Compound	Symmetry	Functional	Remark	Energy relative to the P4/mmm structure [meV/atom]
VPd2Au	R-3m	MS-B86bl	doubtful: it includes the strain energy of another functional's geometry	70.70
cubic TiSnBa<sub>2</sub>O<sub>6</sub>	#225	GGA-PBEsol	-	-8.68